With r2SCAN, we obtain for the V_O–N_O complex in baddeleyite-type hafnium dioxide (on O bonded to 3 Hf at 2.08 Å on average and O bonded to 3 Hf at 2.08 Å on average, magnetization 1 μB per cell at charge +2 and 0 μB per cell at charge +1, not the lowest-energy form at charge +1) (remark: one charge is never the lowest (negative U); the host also self-traps holes; from an extrapolated curve; such barriers missed their lab check, and real ones can be far lower) a classical barrier for hole capture at charge state +1 (configuration-coordinate diagram) of 0.00 eV.
Calculations on N_i in monoclinic zirconium oxide (N↑ − N↓ equivalent to 1 μB at q = -2 and 0 μB at q = -3) with HSE06 (remark: one charge is never the lowest (negative U); the carrier changes its orbital on the way; such barriers missed their lab check, and real ones can be far lower) yield a classical electron capture barrier at charge -2 from the configuration coordinate diagram of 0.13 eV and a nonradiative electron capture barrier in the Marcus approximation, charge state -2 before capture of 0.06 eV.
With r2SCAN, we obtain for the H_i–Zn_In complex in c-indium sesquioxide (6-fold O-coordinated In site, mean distance 2.19 Å, total magnetic moment 1 μB for q = +1 and 0 μB for q = 0, metastable configuration for q = 0) (remark: such barriers missed their lab check, and real ones can be far lower) a classical electron capture barrier at charge +1 from the configuration coordinate diagram of 0.42 eV.
With HISS, we obtain for the V_Ga–N_O complex in β-gallia (with the Ga site 4-coordinated by O (⟨d⟩ = 1.84 Å) and the O site 3-coordinated by Ga (⟨d⟩ = 1.87 Å), net spin moment 1 μ_B at q = -1, 0 μ_B at q = -2, q = -2 metastable) (remark: one charge is never the lowest (negative U); such barriers missed their lab check, and real ones can be far lower) a classical electron capture barrier at charge -1 from the configuration coordinate diagram of 0.18 eV and a nonradiative electron capture barrier in the Marcus approximation, charge state -1 before capture of 0.16 eV.